Calculated properties

Formula; System; Theory; Remark; Result
a free-standing (001) film of 6 cation layers cut from polar orthorhombic (Pca21) HfO2; polar axis c, 1×2 cell, with 2 × (OH⁻ added on the positive face and H⁺ added on the negative face) per 52 Å² cell; one-shot HSE06 on r2SCAN+rVV10 orbitals and geometries; "not checked against measurements; sensitive to the arrangement of H; the k-mesh can miss a band edge"; "depth of the bulk conduction band minimum below the vacuum level of the positive polar face 1.36 eV; depth of the bulk conduction band minimum below the vacuum level of the negative polar face 0.28 eV"
unsupported 5-cation-layer (111) slab cleaved from ferroelectric o-ZrO2 (Pca21); polar axis c, 1×2 cell, with 1 × (F⁻ added on the positive face and O replaced by F on the negative face) per 92 Å² cell; r2SCAN+rVV10; "not checked against measurements; the k-mesh can miss a band edge"; "depth of the bulk conduction band minimum below the vacuum level of the positive polar face 2.77 eV; depth of the bulk conduction band minimum below the vacuum level of the negative polar face 3.30 eV"
substrate-free Hf0.5Zr0.5O2 film 4 cation layers thick, cut parallel to the (100) plane of the antipolar Pbca crystal; indexed on a 10.0 × 5.2 × 5.1 Å cell, Hf and Zr in alternate planes, bare; HSE06 on r2SCAN+rVV10 geometries; "not checked against measurements; the k-mesh can miss a band edge"; E_vac − E_CBM(bulk) averaged over both faces 2.97 eV